Calculated properties

Within r2SCAN+rVV10 with HSE06 band edges, the h-YInO3 (10-10)/cubic CdSe (100) interface is found to have a valence band offset Ev(YInO3) − Ev(CdSe) of -1.38 eV and a conduction band offset Ec(YInO3) − Ec(CdSe) of 0.805 eV.
cubic Cu3Au (100) grown on PbFCl-type LaSF (001) was studied in r2SCAN+rVV10 (remark: this method failed a lab check: work of separation), where its work of separation W_sep equals 1.46 J/m^2.